Computed values

formula	symmetry	case	theory	remark	result
Y₂Mo₂Ge₂C	#12	(100) face, thickness t = 4.6 Å	r2SCAN meta-GGA	-	density of states within about 0.2 eV of the Fermi level 0.526 states/eV per atom
Zr₄P₃S	#166	Ta on the Zr site (Ta(Zr)) (next to 6 P), 1 out of 16	optPBE-vdW	doubtful: the cells may differ in a second way, such as a distortion that only some of them made, so their differences needn't come from the stated change	density of states within about 0.4 eV of the Fermi level 0.457 states/eV per atom
ordered LiIn₀.₅Ga₀.₅S₂	#82	-	SevenNet-0 (machine-learned potential)	-	elastic constant C44 25.70 GPa; Poisson's ratio (Hill average) 0.282; longitudinal speed of sound in a polycrystal 4.321 km/s; transverse speed of sound in a polycrystal 2.381 km/s; elastic Debye temperature 282.3 K
Ti₂CSb	#194	(101̄0) face, thickness t = 8.3 Å	r2SCAN meta-GGA	-	work function 3.44 eV
TiRuNiPt	#47	-	r2SCAN meta-GGA	-	lattice constant a 3.619 Å; lattice constant b 3.779 Å; lattice constant c 3.951 Å; density 12.38 g/cm³; mean distance to the nearest neighbour 2.616 Å; mean distance from Ti to its 12 nearest neighbours 2.676 Å
Ca2PtNi3	R-3m	Ti substituting for Ca, 1 in 8	MS-B86bl	-	density of states within about 0.4 eV of the Fermi level 0.812 states/eV per atom
BiSbSi₂O₇	#5	-	BEEF-vdW	-	mean electron mass 0.79 m_e
Zr₃S₂Se₄	-	ultrathin sheet	HSE06 hybrid DFT	-	ionization energy 6.40 eV
FrTlCl₃	#225	(110) face, thickness t = 7.8 Å	PET-MAD-S 1.6+D3(BJ) (machine-learned potential)	-	surface energy 0.22 J/m2
TiCoPtAl	I-4m2	Zr substituting for Ti, 1 in 8	r2SCAN meta-GGA	-	lattice constant a 3.949 Å; lattice constant c 7.060 Å; mean distance from the doped site to its 12 nearest neighbours 2.752 Å; change in volume per atom 1.502 %
Au₅Ag₄Al	#123	(110) face, thickness t = 6.2 Å	HSE06 hybrid DFT	-	density of states within about 0.2 eV of the Fermi level 0.266 states/eV per atom
ordered Ga₀.₂Al₀.₈P₀.₂Sb₀.₈	#44	(100) face, thickness t = 8.5 Å	DFT-LDA	-	electron affinity 4.33 eV
Sc₂Zn₂Sn	-	(100) thin film, ca. 10 Å thick, in the ordered crystal's own setting, outermost Sc sites occupied by Hf	DFT-LDA	-	density of states within about 0.2 eV of the Fermi level 0.799 states/eV per atom
ordered AgNbSe₂.₅S₀.₅	#38	-	SG4	-	density of states within about 0.4 eV of the Fermi level 0.191 states/eV per atom
La₄Pd₃Ag	#25	Li on the Pd site (Li(Pd)) (site 1 of 3), 1 out of 12	N12	-	density of states within about 0.4 eV of the Fermi level 1.041 states/eV per atom
LiBa₃Ru₂O₉	#164	neutral O vacancy (V(O)) (next to 1 Ru), supercell size: 30 atoms, reference: pure elements	HSE06 hybrid DFT	doubtful: it includes the strain energy of another functional's geometry	defect formation energy 1.59 eV
EuHgPb	#186	-	HSEsol	-	net moment 2.34 μB/atom
ordered Sn₀.₇₅Ge₀.₂₅Se	#13	(110) face, thickness t = 10.5 Å	DFT (PBEsol)	-	calculated band gap 0.44 eV
Zr₂TaGe₆	#21	(001) face, thickness t = 6.9 Å	r²SCAN+rVV10	-	surface energy 1.81 J/m2
GaB₂As₂Sb	#8	neutral interstitial F (Fᵢ), 30-atom host supercell	DFT (PBEsol)	-	density of states within about 0.4 eV of the Fermi level 0.142 states/eV per atom
CuB₂C₈N₈	#12	-	rVV10	-	volume 15.0 Å³/atom
In₆NPSb₄	#25	Ge on the Sb site (Ge(Sb)) (site 1 of 2), 1 out of 8	HSE06 hybrid DFT	-	density of states within about 0.4 eV of the Fermi level 0.130 states/eV per atom
Cd3ZnSe4	Pmm2	-	HSE06 hybrid DFT	-	calculated widest gap near the Fermi level 1.597 eV; calculated gap between filled and empty levels 1.597 eV
ordered AlAs₀.₆Sb₀.₄	#8	Bi on the Sb site (Bi(Sb)) (site 1 of 2), 1 out of 6	r2SCAN meta-GGA	-	substitution energy 0.61 eV